We ran r2SCAN on Ni on Si's site in TiSi (Pnma) and found that its Bader charge on Ni is -1.39 e, its Ni magnetic moment is 0 Bohr magnetons, its Ω_rel is -0.1 Å^3, its d_min(Ni-Si) is 2.26 Å and its d_min(Ni-Ti) is 2.54 Å.

When an Ni atom inserted into amorphous Ni₅₅W₄₅ (relaxed from the largest voids, site-averaged) is calculated with r2SCAN (remark: a learned potential made the glass), the Bader charge of Ni at rest is -0.36 e, the volume enclosed by the zero-flux surfaces around Ni at its equilibrium site is 11.4 Å^3, the magnetic moment on Ni at its relaxed site is 0 Bohr magnetons and the shortest interatomic distance from Ni after relaxation is 2.33 Å.

When a surface Ni atom (bonded to 4 Si, and to I of the adsorbate; 0.1 Å above the adsorbate-free surface's top heavy atom; one of 2 alike) beside intact adsorbed SiI4 on clean NiSi(010) slab (Miller indices referred to the Pnma cell with b shortest) (θ = 0.89 nm⁻²) is calculated with r2SCAN on r2SCAN+rVV10 geometries (remark: the thin slab distorts; the surface is metastable, as it has a lower form; partly dissociated, with a bond stretched by over 18%; at best metastable, as a reacted form is lower), the Bader charge on Ni in the ground state is -0.45 e, the final-state partial charge on Ni from Bader analysis, including the charge of the core hole is -0.06 e and the range of initial-state Ni 2p3/2 core-level shifts among like atoms (max − min) is 0.07 eV.

When an Ni atom inserted into amorphous La₂O₃ (charge state +2, averaged over cells) is calculated with r2SCAN (remark: a learned potential made the glass), the QTAIM charge of Ni at the transition state of migration is 1.03 e, the total spin magnetic moment at the top of the migration barrier is 1.3 Bohr magnetons, the closest-atom distance from Ni in the transition-state configuration for migration is 1.81 Å and the distortion energy of the amorphous matrix at the saddle point for migration is 3.36 eV.

When an Ni atom inserted into amorphous WO₃ (charge state q = +3, lowest-energy site per supercell, averaged over supercells) is calculated with r2SCAN (remark: a learned potential made the glass; charge or spin leaves the guest in some cells), the Bader charge on the Ni atom is 1.50 e and the total magnetic moment is 3 Bohr magnetons.

When an extra Ni atom in OSG (SiCOH) with a methyl group on every Si (charge state 0, averaged over cells) is calculated with r2SCAN (remark: the glass is a bond-switching model), the QTAIM charge of Ni at the transition state of migration is 0.21 e, the total spin magnetic moment at the top of the migration barrier is 0.0 Bohr magnetons, the closest-atom distance from Ni in the transition-state configuration for migration is 1.62 Å and the distortion energy of the amorphous matrix at the saddle point for migration is 0.59 eV.

We ran r2SCAN on an Ni atom inserted into amorphous LaAlO₃ (charge state q = -1, lowest-energy site per supercell, averaged over supercells) (remark: a learned potential made the glass; charge or spin leaves the guest in some cells) and found that its Bader charge on the Ni atom is -0.42 e and its total magnetic moment is 1 Bohr magnetons.

We ran r2SCAN on a single Ni atom inserted into an amorphous SiCN:H network with 21 at.% H (charge state q = -1, lowest-energy site per supercell, averaged over supercells) (remark: the glass is a bond-switching model; the guest binds to a flaw of the glass in some cells) and found that its Bader charge on the Ni atom is -0.14 e and its total magnetic moment is 1 Bohr magnetons.

We ran r2SCAN on migration of the Ni interstitial in hexagonal MoC (No. 187) and found that its net Bader charge of the Ni atom in the transition state is -0.16 e, its Ni magnetic moment at the saddle point is 0.31 Bohr magnetons, its relaxation volume at the saddle point is 13.4 Å^3, its d_min(Ni-C) at the TS is 2.02 Å and its d_min(Ni-Mo) at the TS is 2.26 Å.

We ran r2SCAN on one additional Ni atom in an amorphous borosilicate network with four B atoms per 15 Si atoms (charge state +1, averaged over cells) (remark: the glass is a bond-switching model) and found that its QTAIM charge of Ni at the transition state of migration is 0.81 e, its total spin magnetic moment at the top of the migration barrier is 1 Bohr magnetons, its closest-atom distance from Ni in the transition-state configuration for migration is 2.07 Å and its distortion energy of the amorphous matrix at the saddle point for migration is 0.82 eV.

We ran r2SCAN on Ni diffusing by the vacancy mechanism in cubic IrAl (No. 221) (substitutional on the Al site, paired with V_Al) and found that its net Bader charge of the Ni atom in the transition state is 0.32 e, its Ni magnetic moment at the saddle point is 0.94 Bohr magnetons, its relaxation volume at the saddle point is -0.8 Å^3 and its d_min(Ni-Ir) at the TS is 2.33 Å.

We ran r2SCAN on a Ni atom occupying a Sc lattice site in cubic ScAl (No. 221) and found that its Bader charge on Ni is -1.84 e, its Ni magnetic moment is 0 Bohr magnetons, its Ω_rel is -10.7 Å^3 and its d_min(Ni-Al) is 2.56 Å.